Task: estimate the rev-vdW-DF2 result for the transition-state structure for N diffusing into NiSi$_2$(111) (Si termination) (2.0 N/nm², most stable subsurface site at depth ≤ 2.58 Å ↔ most stable site at depth 2.58–5.16 Å).
Answer: frequency ν of the softer of the two N vibrations perpendicular to the diffusion path, host held fixed 401 cm^-1 and frozen-host vibration frequency of the nitrogen atom for the harder of its two modes transverse to the path 823 cm^-1